YIrZn [Cmcm], (100) surface, 4.1 Å film
functional: HSE06
remark: doubtful: it includes the strain energy of another functional's geometry
surface energy: 1.37 J/m²

TiSnPtS6 [R3], sheet, 4 layers
functional: rVV10
mean electron mass: 1.03 electron masses

MoWTa2Se8 [P-6m2], Se-site Cl (site 2 of 4), site fraction 1/32
functional: rVV10
density of states within about 0.4 eV of the Fermi level: 0.425 states/eV per atom

GaAgAuSc(110) [F-43m], 9.2 Å thick film
functional: HSE06
work function: 3.96 eV

sodium tricyanomethanide [P-1]
functional: r2SCAN
lattice constant a: 3.696 Å
lattice constant b: 7.665 Å
lattice constant c: 9.253 Å

Sn2TaS3TeSe2 [Cm]
functional: r2SCAN+D3(BJ)
energy of formation: -0.59 eV per atom

NiIrBaAs2(100) [I-4m2], 8.0 Å thick film
functional: rev-vdW-DF2
remark: doubtful: it includes the strain energy of another functional's geometry
surface energy: 0.79 J/m²

Cu5Rh2(110) [C2/c], 8.3 Å thick film
functional: LDA
density of states within about 0.2 eV of the Fermi level: 1.159 states/eV per atom